DFT results

orthorhombic YHfNi₂Al₄ (Amm2); r²SCAN; bulk modulus: 121 GPa
BaAu2In2 (I4/mmm); r²SCAN; bulk modulus: 61 GPa
monoclinic SrAl₂SiS₆ (C2/c); r2SCAN+rVV10; bulk modulus: 32 GPa
monoclinic BaAsS₃ (P2₁/c); r2SCAN+rVV10; bulk modulus: 28 GPa
La4Pt3Sn (Pmm2); r²SCAN; bulk modulus: 79 GPa
Rh4CuIn3 (P4/mmm); r²SCAN; bulk modulus: 178 GPa
hexagonal NbAuAl (P6₃/mmc); r²SCAN; bulk modulus: 165 GPa
monoclinic Sb₂AsSe (Cm); r2SCAN+rVV10; bulk modulus: 42 GPa